DFT results

[HSE06//r²SCAN+rVV10] Ge(111) with top-site H termination (one H per top Ge atom) and 0.8 F per nm² substituted for H, reaction H(surface) + HF(g) → F(surface) + H2(g), 1.25 nm² cell (remark: r2SCAN+rVV10 missed its lab check on metals): mean reaction energy between zero coverage and this coverage = -0.22 eV
[RPBE//r²SCAN+rVV10] reconstruction of the F-bearing fluorinated (-111) facet of m-HfO2, after HF adsorption (4.6 molecules nm⁻²), reaction HF(g) → HF(surface, split or whole), 1.31 nm² cell (remark: not checked against measurements; a rebuilt layer, which a real surface needn't reach): mean reaction energy between zero coverage and this coverage = -0.87 eV, mean ΔE_rxn from 3.1 nm⁻² up to this coverage = -0.73 eV
[RPBE//r²SCAN+rVV10] initially bare Si(111), with adatoms and rest atoms (2×2), after adsorbing 15.6 F per nm², reaction F(g) → F(surface), 1.53 nm² cell (remark: r2SCAN+rVV10 missed its lab check on metals; a rebuilt layer, which a real surface needn't reach): mean reaction energy between zero coverage and this coverage = -4.97 eV
[rev-vdW-DF2//r²SCAN+rVV10] reconstructed hydroxylated tetragonal SrTiO3(001) with SrO termination, μ2-OH bridging two Sr plus lattice OH, after adsorption of 0.8 HCl/nm², reaction HCl(g) → HCl(surface, split or whole), 1.21 nm² cell (remark: not checked against measurements; a rebuilt layer, which a real surface needn't reach): mean reaction energy between zero coverage and this coverage = -1.91 eV